Computed values

RPBE run on AlN in P6_3mc, No. 186, wurtzite, uniaxial tension along [10-10], all other stress components relaxed finished: true tensile stress σ at ε = 1% = 3.12 GPa, true tensile stress σ at ε = 2.5% = 7.75 GPa, true tensile stress σ at ε = 5% = 15.2 GPa, true tensile stress σ at ε = 7.5% = 22.2 GPa, true tensile stress σ at ε = 10% = 28.4 GPa, true tensile stress σ at ε = 12.5% = 33.8 GPa
r2SCAN meta-GGA run on Si in Fd-3m, No. 227, ordered alloy with As substituting for 1 of 32 Si atoms, cell formula Si31As, SG I-43m, charge 0, tensile axis [111], other σ_ij = 0 (remark: run without spin, though a magnetic state lies lower at the highest stress) finished: true tensile stress σ at ε = 1% = 1.55 GPa, true tensile stress σ at ε = 2.5% = 3.99 GPa, true tensile stress σ at ε = 5% = 8.17 GPa, true tensile stress σ at ε = 7.5% = 12.0 GPa, true tensile stress σ at ε = 10% = 15.3 GPa, true tensile stress σ at ε = 12.5% = 17.5 GPa
DFT (PBEsol) run on NiSi in Pnma, No. 62, MnP structure with b < a < c, under uniaxial tensile stress in the [110] direction (remark: not well converged with the k-mesh, so an early peak may not be real) finished: true tensile stress σ at ε = 12.5% = 19.6 GPa, true tensile stress σ at ε = 12.8% = 19.3 GPa, true tensile stress σ at ε = 13.1% = 7.35 GPa, true tensile stress σ at ε = 13.8% = 6.00 GPa, true tensile stress σ at ε = 15% = 4.62 GPa
r2SCAN meta-GGA run on Al in Fm-3m, No. 225, uniaxial strain ε_zz, z ⊥ (111), ε_xx = ε_yy = ε_xy = 0 (remark: past the first instability in r2SCAN) finished: true tensile stress σ at ε = 18% = 12.5 GPa, true tensile stress σ at ε = 21% = 12.7 GPa, true tensile stress σ at ε = 24% = 12.7 GPa, true tensile stress σ at ε = 27% = 12.4 GPa